Simulation summary

C11H14N2O6S (space group P21) / r2SCAN+rVV10 shifted to the HSE06 gap / static refractive index n(0): 1.67 / high-frequency dielectric constant ε_∞: 2.78 / index of refraction at 589 nm: 1.70 / optical anisotropy Δn in the long-wavelength limit: 0.175 / optical anisotropy Δn (589 nm): 0.203 / ν_d: 29
NaBeAsO4 (space group I-4) / r2SCAN shifted to the HSE06 gap / static refractive index n(0): 1.61 / high-frequency dielectric constant ε_∞: 2.59 / index of refraction at 589 nm: 1.63 / optical anisotropy Δn in the long-wavelength limit: 0.010 / optical anisotropy Δn (589 nm): 0.010 / ν_d: 62
bismuth mercury indium sulfide BiHgInS4 (space group Imma) / r2SCAN+rVV10 shifted to the HSE06 gap / static refractive index n(0): 2.92 / high-frequency dielectric constant ε_∞: 8.50 / index of refraction at 589 nm: 3.43 / optical anisotropy Δn in the long-wavelength limit: 0.067 / optical anisotropy Δn (589 nm): 0.183 / absorption threshold for vertical transitions at α = 1 μm⁻¹: 1.96 eV
Fe(OH)Cl (space group P21/c) / r2SCAN+U+rVV10 shifted to the HSE06 gap / static refractive index n(0): 1.80 / high-frequency dielectric constant ε_∞: 3.24 / index of refraction at 589 nm: 1.83 / optical anisotropy Δn in the long-wavelength limit: 0.037 / optical anisotropy Δn (589 nm): 0.037 / ν_d: 39
barium bismuth vanadium oxide BaBiVO5 (space group P-1) / r2SCAN shifted to the HSE06 gap / static refractive index n(0): 2.03 / high-frequency dielectric constant ε_∞: 4.10 / index of refraction at 589 nm: 2.09 / optical anisotropy Δn in the long-wavelength limit: 0.066 / optical anisotropy Δn (589 nm): 0.081 / ν_d: 24
manganese titanium oxide MnTiO4 (space group P21/c) / r2SCAN+U shifted to the HSE06 gap / static refractive index n(0): 2.62 / high-frequency dielectric constant ε_∞: 6.84 / index of refraction at 589 nm: 2.82 / optical anisotropy Δn in the long-wavelength limit: 0.159 / optical anisotropy Δn (589 nm): 0.165 / absorption threshold for vertical transitions at α = 1 μm⁻¹: 2.93 eV
B1 BaO / r2SCAN+rVV10 shifted to the HSE06 gap / static refractive index n(0): 1.93 / high-frequency dielectric constant ε_∞: 3.71 / index of refraction at 589 nm: 1.97 / ν_d: 26 / absorption threshold for vertical transitions at α = 1 μm⁻¹: 3.54 eV / calculated absorption onset energy minus bandgap: 0.26 eV [experiment: refractive index = 1.98 (at 589 nm, made by fusion), electronic permittivity = 3.9 (from n squared)]
KFeCl2F (space group P4/mmm) / r2SCAN+U shifted to the HSE06 gap / static refractive index n(0): 1.70 / high-frequency dielectric constant ε_∞: 2.88 / index of refraction at 589 nm: 1.72 / optical anisotropy Δn in the long-wavelength limit: 0.084 / optical anisotropy Δn (589 nm): 0.092 / ν_d: 42
La2GeWO8 (space group I-4) / r2SCAN shifted to the HSE06 gap / static refractive index n(0): 2.00 / high-frequency dielectric constant ε_∞: 4.02 / index of refraction at 589 nm: 2.04 / optical anisotropy Δn in the long-wavelength limit: 0.042 / optical anisotropy Δn (589 nm): 0.046 / ν_d: 37
NaTeF5 (space group Pnma) / r2SCAN shifted to the HSE06 gap / static refractive index n(0): 1.52 / high-frequency dielectric constant ε_∞: 2.30 / index of refraction at 589 nm: 1.53 / optical anisotropy Δn in the long-wavelength limit: 0.086 / optical anisotropy Δn (589 nm): 0.092 / ν_d: 48
KClF (space group I4/mmm) / r2SCAN shifted to the HSE06 gap / static refractive index n(0): 1.66 / high-frequency dielectric constant ε_∞: 2.74 / index of refraction at 589 nm: 1.70 / optical anisotropy Δn in the long-wavelength limit: 0.549 / optical anisotropy Δn (589 nm): 0.630 / absorption threshold for vertical transitions at α = 1 μm⁻¹: 5.04 eV
cesium fluoride Cs3F5 (space group Fdd2) / r2SCAN shifted to the HSE06 gap / static refractive index n(0): 1.67 / high-frequency dielectric constant ε_∞: 2.77 / index of refraction at 589 nm: 1.86 / optical anisotropy Δn in the long-wavelength limit: 0.226 / optical anisotropy Δn (589 nm): 0.481 / absorption threshold for vertical transitions at α = 1 μm⁻¹: 2.52 eV
strontium cerium aluminum sulfide SrCeAlS4 (space group P21/m) / r2SCAN shifted to the HSE06 gap / static refractive index n(0): 2.13 / high-frequency dielectric constant ε_∞: 4.52 / index of refraction at 589 nm: 2.19 / optical anisotropy Δn in the long-wavelength limit: 0.039 / optical anisotropy Δn (589 nm): 0.035 / ν_d: 24
WSi2O6 (space group C2/c) / r2SCAN+U shifted to the HSE06 gap / static refractive index n(0): 1.83 / high-frequency dielectric constant ε_∞: 3.34 / index of refraction at 589 nm: 1.92 / optical anisotropy Δn in the long-wavelength limit: 0.024 / optical anisotropy Δn (589 nm): 0.074 / absorption threshold for vertical transitions at α = 1 μm⁻¹: 1.85 eV
hafnium vanadium oxide HfV2O6 (space group Cm) / r2SCAN+U shifted to the HSE06 gap / static refractive index n(0): 2.23 / high-frequency dielectric constant ε_∞: 4.98 / index of refraction at 589 nm: 2.31 / optical anisotropy Δn in the long-wavelength limit: 0.151 / optical anisotropy Δn (589 nm): 0.181 / ν_d: 18
Ni2FeSbO6 (space group R3) / r2SCAN+U shifted to the HSE06 gap / static refractive index n(0): 2.12 / high-frequency dielectric constant ε_∞: 4.51 / index of refraction at 589 nm: 2.20 / optical anisotropy Δn in the long-wavelength limit: 0.027 / optical anisotropy Δn (589 nm): 0.030 / ν_d: 18